Calculated properties

1. hexagonal CrMn$_6$Ge$_6$ [P6/mmm, hexagonal]: r²SCAN reflectance (450 nm) 48 %, reflectance (550 nm) 51 %, reflectance (633 nm) 52 %, reflectance (650 nm) 52 %
2. Ag7Te [Fm-3m]: r²SCAN reflectance (450 nm) 59 %, reflectance (550 nm) 72 %, reflectance (633 nm) 78 %, reflectance (650 nm) 79 %
3. La2YSnN [P4/mmm]: r2SCAN+rVV10 reflectance (450 nm) 43 %, reflectance (550 nm) 39 %, reflectance (633 nm) 36 %, reflectance (650 nm) 35 %
4. MgPdPt2 [P4/mmm]: r²SCAN reflectance (450 nm) 64 %, reflectance (550 nm) 62 %, reflectance (633 nm) 64 %, reflectance (650 nm) 65 %
5. Mg5Ir4Sn [C2/m]: r²SCAN reflectance (450 nm) 49 %, reflectance (550 nm) 55 %, reflectance (633 nm) 61 %, reflectance (650 nm) 62 %
6. Rh5Ga2Ge [Pbam]: r²SCAN reflectance (450 nm) 59 %, reflectance (550 nm) 62 %, reflectance (633 nm) 61 %, reflectance (650 nm) 61 %
7. tetragonal Ba$_3$Cu$_2$Zn [P4/mmm, tetragonal]: r²SCAN reflectance (450 nm) 54 %, reflectance (550 nm) 37 %, reflectance (633 nm) 33 %, reflectance (650 nm) 37 %
8. Ca2PdGa [R3m]: r2SCAN+rVV10 reflectance (450 nm) 53 %, reflectance (550 nm) 59 %, reflectance (633 nm) 66 %, reflectance (650 nm) 68 %